When the band of the bend of OH bonded to Si (mixed with the Si-O stretch of OH bonded to Si; the 4th highest in wavenumber of 4 such; one mode per cell) at the reacting site after the step O-Ru(C5H5)* + HCOOH → O-Ru(O2CH)* + CpH (earlier: RuCp2 binds at O-H and loses Cp as CpH) on α-cristobalite SiO2(101) with 4.9 single silanols per nm² (1.6 nm² cell) is calculated with GGA-PBEsol (remark: not checked against measurements; the product may have lower forms), the infrared intensity (per cell, field normal to the surface) is 41 km/mol.